Calculated properties

Within RPBE, the (100) face of Mn2Sb (dimanganese antimonide) [P4/nmm] (3.9 Å film) (remark: not the ground state) is found to have a work function φ of 3.88 eV.
The (0001) surface of hcp Ru [P63/mmc] (8.6 Å film) was studied in GGA-PBEsol, where its work function φ equals 5.29 eV. In the lab, it shows a work function of 5.52 eV (single crystal, (0001) face, photoemission).
The (100) face of Mg2SnSiN4 [I-4] (7.1 Å film) was studied in GGA-PBEsol, where its work function φ equals 5.42 eV.
The (100) face of FeB-type titanium monosilicide (6.5 Å film) was studied in GGA-PBE (remark: doubtful), where its work function φ equals 2.97 eV.
The (110) face of zinc blende niobium mononitride (13.5 Å film) was studied in GGA-PBE, where its work function φ equals 4.03 eV. In experiments on NbN (phase not stated), the work function is 3.92 eV.
The (10-10) face of L11 NiCu [R-3m] (3.6 Å film) was studied in GGA-PBEsol, where its work function φ equals 4.96 eV.
Within r²SCAN, the (001) surface of FeB-type YPt [Pnma] (11.0 Å film) is found to have a work function φ of 3.25 eV.
Within r²SCAN, the (110) face of half-Heusler magnesium silver antimonide (6.9 Å film) is found to have a work function φ of 4.34 eV.
A free-standing 2D crystal of YCBr was studied in r²SCAN, where its work function φ equals 4.46 eV.
The (11-20) face of ThHg2 [P63/mmc] (4.8 Å film) was studied in r²SCAN, where its work function φ equals 4.00 eV.
Within r²SCAN, a (001) slab of Co2CuAl (about 8 Å thick (on the ordered crystal's own axes)) (remark: doubtful) is found to have a work function φ of 4.68 eV.
A free-standing 2D crystal of FeNiI2Br2 was studied in LDA (remark: doubtful), where its work function φ equals 5.18 eV.
Within GGA-PBE, the (101) face of CuO (copper(II) oxide) [P42/mmc] (7.7 Å film) is found to have a work function φ of 5.39 eV. As measured, CuO (C2/c) has a work function of 5.34 eV (photoelectric threshold of semiconductor, surface possibly not fully clean).
Within AM05, the (110) face of L10-ordered MnGa (9.6 Å film) is found to have a work function φ of 4.37 eV.
Within r2SCAN+rVV10, a sheet of TaMoS4 [Pmmn] (2 layers) is found to have a work function φ of 6.14 eV.
The (10-10) face of TaAl [R-3m] (4.2 Å film) was studied in GGA-PBE, where its work function φ equals 4.03 eV.